Computed values

Within rev-vdW-DF2, the band of the bend of SiH bonded to three Si (4 modes per cell) at the reacting site before the step Si2H6(g) → SiH3* + SiH3* (at two bonded surface atoms (bare Ge and bare Ge)) on otherwise H-covered Si(110) (1.3 nm² cell) (remark: not checked against measurements) is found to have an IR band intensity per simulation cell (electric field along the surface normal) of 2.3 km/mol. The band of the bend of OH bonded to two Hf (the lower in wavenumber of 2 such; 2 modes per cell) at the reacting site before the step O-H* + WF6 → O-WF5* + HF on OH-covered monoclinic HfO2(-111) (2.3 terminal OH nm⁻², 2.3 bridging OH nm⁻²) (lateral cell size 1.3 nm²) was studied in r2SCAN+rVV10 (remark: not checked against measurements), where its IR band intensity per simulation cell (electric field along the surface normal) equals 58 km/mol. The band of the Hf-N stretch of N bonded to two C and Hf (mixed with the rock of CH3 bonded to C; rock of CH3 bonded to N; 2 modes per cell) at the reacting site after the step N-H* + Hf(NEtMe)4 → N-Hf(NEtMe)3* + HNEtMe on α-cristobalite SiO2(101) surface with 4.9 NH2/nm² (lateral cell size 1.6 nm²) was studied in GGA-PBEsol (remark: not checked against measurements; one of several forms of this termination; the product may have lower forms; rough, from few k-points), where its I_IR per cell (in-plane, x + y) equals 140 km/mol. The band of the bend of NH bonded to two Si (the highest in wavenumber of 4 such; one mode per cell) at the reacting site before the step N-HfCl3* + NH3 → N-HfCl2(NH2)* + HCl (earlier: HfCl4 binds at N-H and loses Cl as HCl) on β-Si3N4(0001) with 6.0 NH2 and 6.0 NH per nm² (1.5 nm² cell) was studied in GGA-PBEsol (remark: not checked against measurements), where its IR band intensity per simulation cell (electric field along the surface normal) equals 6.6 km/mol. Within GGA-PBEsol, the band of the antisymmetric Zr-F stretch of F bonded to three Zr (mixed with the Zr-F stretch of F bonded to two Zr; 3 modes per cell) on fluorinated monoclinic ZrO2(-111), with 18.0 F per nm² (lateral cell size 1.3 nm²) (remark: not checked against measurements) is found to have an IR band intensity per simulation cell (electric field along the surface normal) of 4.7 km/mol. The band of the C-H stretch of CH bonded to two C (the higher in wavenumber of 2 such; one mode per cell) at the reacting site after the step O-H* + Hf(MeCp)2Me(OMe) → O-Hf(MeCp)2(OMe)* + CH4 on OH-terminated α-Al2O3(0001) with 15.3 bridging OH nm⁻² (lateral cell size 1.4 nm²) was studied in GGA-PBEsol (remark: not checked against measurements; the product may have lower forms), where its IR band intensity per simulation cell (electric field along the surface normal) equals 7.3 km/mol.